Simulation summary

Formula & Space group & Case & Method & Result \\
\hline
ordered Mg0.5Zn0.5Se & P63mc & (10-10)-oriented surface, t_film = 10.6 Å & GLLB-SC & calculated band gap 2.93 eV \\
B2 AuZn & Pm-3m & neutral gold-site vacancy (V_Au), simulation box of 32 atoms & DFT-PBE & mean density of states in a window of roughly ±0.4 eV centred on EF 0.252 states/eV per atom \\
Au4Pb2As3Sb & Cm & - & DFT-PBEsol & average distance from As to its 4 nearest neighbors 2.446 Å \\
ordered Zr0.5Ti0.5N & R-3m & substitutional hafnium on the titanium site (Hf_Ti), 1-in-7 replacement & DFT-PBE & energy of substitution -0.10 eV \\